First-principles data

Task: estimate the HSE06-D3(BJ)//r2SCAN+rVV10 result for the etch step (*Ge)2GeF2 + HF(g) + HF(g) → (*Ge)GeF3 + *GeH + HF(g) (HF breaking the Ge-Ge back bond, with a second HF as the proton's relay; once the site has reacted with 1 HF) on H-terminated Ge(100)-(2×1) (one H per dimer atom) (A_cell = 1.28 nm²) (remark: its k-points omit Γ, so the gap may be too wide).
Answer: computed gap of the thin slab with its surface states (before the step) 1.84 eV, highest occupied level of the slab (before the step, relative to vacuum) -5.46 eV, lowest unoccupied level of the slab (before the step, relative to vacuum) -3.62 eV, computed gap of the thin slab with its surface states (at the transition state) 1.72 eV, computed gap of the thin slab with its surface states (after the step, with any gaseous product gone) 1.85 eV and highest occupied level of the slab (after the step, with any gaseous product gone, relative to vacuum) -5.67 eV

Task: estimate the HSE06-D3(BJ)//r2SCAN+rVV10 result for the etch step (*N)SiF3 + H(g) → *NH + SiF3(g) (H• breaking the last Si-N back bond, from the N side; once the site has reacted with 2 HF) on β-Si3N4(0001) with a mixed termination of 6.0 NH and 6.0 F per nm² (A_cell = 1.50 nm²) (remark: one edge is a state of the slab's back).
Answer: computed gap of the thin slab with its surface states (before the step) 5.00 eV, highest occupied level of the slab (before the step, relative to vacuum) -7.04 eV, lowest unoccupied level of the slab (before the step, relative to vacuum) -2.04 eV, computed gap of the thin slab with its surface states (after the step, with any gaseous product gone) 5.03 eV, highest occupied level of the slab (after the step, with any gaseous product gone, relative to vacuum) -6.72 eV and lowest unoccupied level of the slab (after the step, with any gaseous product gone, relative to vacuum) -1.69 eV

Task: estimate the HSE06-D3(BJ)//r2SCAN+rVV10 result for the etch step (*O)SiF3 + CHF3(g) → *OCHF2 + SiF4(g) (CHF3 breaking the last Si-O back bond; once the site has reacted with 2 HF) on OH-terminated amorphous SiO2 (4.1 OH nm⁻²) (scission of the 1.60 Å bond at the Si with starting bonds Si-F 1.56, 1.57, 1.57 Å and Si-O 1.60 Å, in-plane cell area 1.45 nm²) (remark: one patch of a glass that a learned potential made; one site of one small amorphous model; the saddle may be that of another motion; the surface is metastable, as it has a lower form).
Answer: computed gap of the thin slab with its surface states (at the transition state) 3.98 eV

Task: estimate the HSE06-D3(BJ)//r2SCAN+rVV10 result for the etch step (*Si)SiI3 + HI(g) → *SiH + SiI4(g) (HI breaking the last Si-Si back bond) on Si(111), with one H on each top Si atom (1.15 nm² cell) (remark: its k-points omit Γ, so the gap may be too wide).
Answer: computed gap of the thin slab with its surface states (before the step) 1.85 eV, highest occupied level of the slab (before the step, relative to vacuum) -5.55 eV, lowest unoccupied level of the slab (before the step, relative to vacuum) -3.69 eV, computed gap of the thin slab with its surface states (after the step, with any gaseous product gone) 1.85 eV, highest occupied level of the slab (after the step, with any gaseous product gone, relative to vacuum) -5.30 eV and lowest unoccupied level of the slab (after the step, with any gaseous product gone, relative to vacuum) -3.45 eV

Q: What does HSE06-D3(BJ)//r2SCAN+rVV10 give for the reaction SnCl2(g) → SnCl2* (addition to dangling bonds; the Sn atom bridges the two sites) at the two atoms of one dimer (bare Ge and bare Ge) on otherwise saturated Cl/Si(001)-(2×1) surface (A_cell = 2.36 nm²) (remark: its k-points omit Γ, so the gap may be too wide)?
A: The computed gap of the thin slab with its surface states (before the step) is 1.65 eV, the highest occupied level of the slab (before the step, relative to vacuum) is -6.46 eV, the lowest unoccupied level of the slab (before the step, relative to vacuum) is -4.81 eV and the computed gap of the thin slab with its surface states (with the products adsorbed) is 2.22 eV.